N on O's site in amorphous InGaZnO4 (cooled at 3 K/ps), Fermi level at the conduction band minimum, against ½N2 and ½O2 | DD-PBE0 (remark: a learned potential made the glass; not checked against measurements, and a related check on crystals missed; a single hole may be bound too weakly) | standard deviation of the formation energy over sites, charge state 0 0.21 eV